## Ti(OH)⁺ + Cl + 2e⁻ channel in electron ionization of gaseous TiCl(OH)
CCSD(T)//ωB97X-D3(BJ) results
remark: not checked against measurements
thermochemical threshold at 0 K: 11.83 eV

## Si2CN4 (Aea2), Zn at an interstitial site
DFT-HSE06 results
remark: this charge state isn't settled
d_min(Zn–N), q = +2: 2.05 Å
d_min(Zn–C), q = 0: 2.68 Å
d_min(Zn–C), q = -2: 1.94 Å
d_min(Zn–C), q = -3: 1.95 Å

## Mo(110)/MoO3/Mo(110) heterostructure with bcc Mo and a melt-and-quench MoO3 layer of about 7 Å, lowest total energy among 3 small samples, stack order bottom → top, close-packed rows aligned parallel
DFT-PBEsol results
remark: the same calculation in r2SCAN missed its lab check; a learned potential made the glass; the film has reacted with the leads
W_sep (rigid) at the weakest rigid cut: 2.77 J/m^2
relaxed separation work at the cut weakest under rigid separation: 0.94 J/m^2
rigid-cut work of separation, lower Mo/MoO3: 7.58 J/m^2
unrelaxed work of separation of the MoO3/upper Mo interface: 9.37 J/m^2

## monoclinic HfO2 (P21/c), Hf-site Os, most stable geometry for each charge state
DFT-HSE06 results
remark: the supercell may bias an open shell's anisotropy; not checked against measurements
P_min (q = 0), lowest principal value of the elastic dipole tensor P_ij (P > 0 for expansion): -9.5 eV
intermediate eigenvalue of the elastic dipole tensor in charge state 0 (positive for lattice expansion): -1.3 eV
elastic dipole tensor, max. principal value (q = 0, > 0 for expansion): 2.5 eV

## reaction SiH4* + Cl* → SiH3* + HCl* on Si-terminated C54-TiSi2(111) precovered with 7.3 Cl per nm², lateral cell area: 1.36 nm²
harmonic transition-state theory on optB88-vdW//rev-vdW-DF2 results
remark: the same calculation in rev-vdW-DF2 missed its lab check on clean surfaces' barriers; the surface itself rearranges; the layer rearranges into a lower form than its reference; an adsorbed state may be short-lived; the layer has a lower arrangement that the search missed; the layer rearranges into a higher form than its reference, and a lower one may exist; may include a further rebuilding of the surface; a lower path may have been missed
lg(k_f/s⁻¹) at 200 °C, site-normalised, unit coverages: -5.8
lg(k_f/s⁻¹) at 300 °C, site-normalised, unit coverages: -3.0
lg(k_f/s⁻¹) at 400 °C, site-normalised, unit coverages: -1.0
log10 of the reverse rate coefficient in s⁻¹ per surface site at 300 °C, for unit coverages of the reacting species: 2.0

## O-deficient, Ca-doped monoclinic Hf0.5Zr0.5O2 (P21/c), 3.12% of cation sites holding Ca and 1.56% of O sites empty for charge neutrality, epitaxial constraint: polar phase (111), biaxial strain -1%, orientation of lowest energy for this phase, 1 SQS, Zr16Hf15CaO63
DFT-PBEsol results
remark: not checked against measurements; the monoclinic phase is strongly distorted
energy above the polar Pca2_1 film: 25.6 meV per formula unit

## elementary step Co(PF2)* → Co* + PF2* on the Al/Co-terminated CoAl(110) slab
harmonic transition-state theory on RPBE//rev-vdW-DF2 results
remark: may include the slab's own magnetism; the program warned about an electronic state
log10 of the reverse rate coefficient in s⁻¹ per surface site at 300 °C, for unit coverages of the reacting species: 6.7

## amorphous HfO2 sandwiched between TiN(001) electrodes with 5.2 additional O atoms/nm², Ti atom (bonded to 5 N at 2.05 to 2.13 Å; 2.2 Å from the defect's centre; 2.0 Å into the electrode from the electrode's outer plane) at an N vacancy (4.3 Å into the electrode from the electrode's outer plane) in a stack
LAK ΔSCF on r²SCAN geometries results
remark: atoms' shifts narrowly missed their lab check; one small model of the interface; the stack has a lower, rebuilt form; includes a wider rearrangement of the stack
Ti 2p core-level shift (CLS) referenced to the same atom in the defect-free cell: -0.50 eV

## the aqueous equilibrium [VF3(H2O)3] + F⁻ ⇌ [VF4(H2O)2]⁻ + H2O
LC-ωPBE-D3(BJ)/SMD//B3LYP-D4 with no outer waters results
remark: the same calculation in ωB97M-V/SMD missed its lab check; the method's mean absolute error on like measurements is 8.8 log units
log10 of the association constant at 25 °C: 12.5

## O-covered Mo(110) (0.50 ML, threefold sites, 2×1), surface Mo atom (bonded to O and 10 Mo, and to 2 O of the adsorbate; 1.1 Å below the adsorbate-free surface's top heavy atom; Mo-O 2.10 Å, Mo-Mo 2.64 to 3.19 Å, Mo-adsorbate O 2.13 to 2.34 Å) beside intact adsorbed hexafluoroacetylacetone (enol), 0.89 nm⁻² coverage
RPBE ΔSCF on r²SCAN+rVV10 geometries results
remark: its lab check passed, but had no case like this; at best metastable, as a reacted form is lower
binding energy E_b of the molybdenum 3d5/2 level with respect to the Fermi energy after calibration to one experimental line: 228.39 eV
molybdenum 3d5/2 core-electron binding energy shift (ΔCEBE) from the same level in the substrate: 0.49 eV

## scission of surface-bound CH3CH into surface-bound CH3 and CH on the Al termination of θ-CuAl2(001)
r²SCAN+rVV10//rev-vdW-DF2 results
remark: the same calculation in rev-vdW-DF2 missed its lab check
reaction barrier measured from the adsorbed reactant: 1.71 eV

## wurtzite AlN with Hf on 6.25% of the cation sites and compensating vacancies on 2.08% of the cation sites, (0001) film at +3% biaxial strain, one quasi-random Al44Hf3N48 cell
r²SCAN+rVV10 results
mean atomic charge of Al from Bader analysis: 2.50 e
mean atomic charge of Hf from Bader analysis: 2.36 e
mean atomic charge of N from Bader analysis: -2.43 e

## Cp overlayer on the (10-11) face of ruthenium, lateral cell area: 0.93 nm²
rev-vdW-DF2 results
remark: not checked against measurements
mean formation energy per adsorbate at 1.1 per nm², against CH4(g) and H2(g): 3.27 eV
mean formation energy per adsorbate at 2.2 per nm², against CH4(g) and H2(g): 3.42 eV
mean formation energy per adsorbate at 3.2 per nm², against CH4(g) and H2(g): 3.64 eV

## the aqueous conversion of [Mn(HO2)3(H2O)3]⁻ (distorted octahedral, sextet, ligand bound by 2 O and 1 OH, protonated at O ×2 and coordinated O) to [Mn(HO2)2(H2O2)(OH)(H2O)]⁻ (trigonal bipyramidal, sextet, ligand bound by 2 O and 1 OH, protonated at O ×3 and coordinated O), balanced by liquid water; ligand, in any protonation state: peroxide
LC-ωPBE-D3(BJ)/SMD//B3LYP-D4 with no outer waters results
remark: not checked against measurements
change in standard Gibbs free energy at 25 °C: -17.8 kJ mol⁻¹

## neutral S atom interacting with a neutral Cd atom in vacuum, lowest state found, E(AB) − E(A) − E(B)
scalar-relativistic MP2 results
remark: not checked against measurements
E_int at R = 0.25 Å: 8198.8 eV
E_int at R = 0.3 Å: 5464.7 eV
E_int at R = 0.35 Å: 3781.9 eV
E_int at R = 0.4 Å: 2646.1 eV
E_int at R = 0.45 Å: 1902.0 eV
E_int at R = 0.5 Å: 1405.2 eV

## polar orthorhombic (Pca21) ZrO2 with Si on 6.25% of the cation sites, with the dopants filling adjacent cation planes in turn, normal to the polar phase's c axis, stress-free, Zr30Si2O64 cell, single domain, axis 1 the long one and 3 along the polarization as counted from fluorite
DFT-HSE06 results
remark: not checked against measurements
second-order elastic constant C11: 247 GPa
second-order elastic constant C22: 373 GPa
second-order elastic constant C33: 357 GPa
second-order elastic constant C23: 122 GPa
second-order elastic constant C13: 65 GPa
second-order elastic constant C12: 101 GPa